Simulation summary

| Formula | Symmetry | Functional | Vacuum work function [eV] |
|---|---|---|---|
| trigonal intermetallic Mg₃Au₂Zn(10-11) | P-3m1, trigonal | DFT-r2SCAN | 3.84 |